DFT results

With PBEsol, we obtain for tetragonal AlMg2Sr [P4/mmm] a lowest zone-centre optic mode frequency (negative when imaginary) of 107.2 cm-1.
With PBEsol, we obtain for trigonal ZnCd2MgS4 [P3m1] a θ_D from elastic constants of 259.9 K.
With r2SCAN, we obtain for hexagonal ScInO3 [P63/mmc] (+0.5% equibiaxial strain in (0001)) a calculated bandgap energy of 2.93 eV.
Calculations on rhombohedral VTi6C2N5 [R3m] (+1% equibiaxial strain in (0001)) with PET-OMat-S (machine-learned potential) yield a strain energy per atom of 3.013 meV per atom and a mean biaxial stress (tension positive) of 4.925 GPa.
Calculations on trigonal W2SSe3 [P3m1] (+1.5% strain along [1-100], no Poisson relaxation) with GFN1-xTB (tight binding) yield a calculated E_g^dir of 1.554 eV.
Calculations on Na4Br3Cl [Pm-3m] with r2SCAN yield a directionally averaged hole effective mass (harmonic mean) of 1.095 m0.
Calculations on tetragonal NbTi3ZrN5 [I4mm] with PET-OMat-S (machine-learned potential) yield a compression modulus of 267 GPa.
With LDA, we obtain for monoclinic indium monotelluride [C2/m] a VRH shear modulus G of 18.44 GPa, a VRH-averaged elastic modulus E of 47.71 GPa and a polycrystalline Poisson's ratio ν (Hill average) of 0.294.
With PBEsol, we obtain for tetragonal Sn2ZrBa3O9 [P4/mmm] (remark: doubtful) a directionally averaged hole effective mass (harmonic mean) of 1.830 m0.
With PBEsol, we obtain for tetragonal Cd2SSe [P-4m2] a cell length a of 4.204 Å, a c-axis lattice parameter of 5.943 Å, a density of 5.311 g/cm^3, an average nearest-neighbor distance of 2.554 Å, a minimum first-shell distance around S of 2.533 Å and a largest S–ligand distance in the first coordination shell of 2.533 Å.
With LDA, we obtain for tetragonal LiNaBr2 [P4/mmm] an E_f of -1.79 eV atom⁻¹.
Calculations on Nb3Mo [Fm-3m] with PBEsol yield a cell volume per atom of 16.8 Å³ per atom.